We ran rev-vdW-DF2 on Al(Me-amd)(CH3) adsorbed on Cu(111) (Me-amd: N,N'-dimethylacetamidinate) and found that its nearest-neighbour Al_ads–Cu_surf distance is 2.54 Å, its d_max(Al-C) within the adsorbate is 2.37 Å, its intramolecular Al–N bond length of the adsorbed species is 1.95 Å, its d_max(C-N) within the adsorbate is 1.45 Å and its C–C bond length in the adsorbate is 1.49 Å.

When Al(CH₃)₂Cl on the Al-terminated CuAl₂(001) slab (θ phase, initial Cu adatom density 21.9 per nm²) (1.46 nm² surface supercell) is calculated with rev-vdW-DF2 (remark: the surface itself rearranges; the layer rearranges into a lower form than its reference; an adsorbed state may be short-lived; it may split as it lands; the layer has a lower arrangement that the search missed; the layer is metastable), the nearest-neighbour Al_ads–Cu_surf distance is 2.42 Å, the nearest-neighbour C_ads–Cu_surf distance is 2.15 Å, the nearest-neighbour Cl_ads–Cu_surf distance is 2.33 Å, the d_max(Al-C) within the adsorbate is 2.08 Å and the intramolecular Al–Cl bond length of the adsorbed species is 2.25 Å.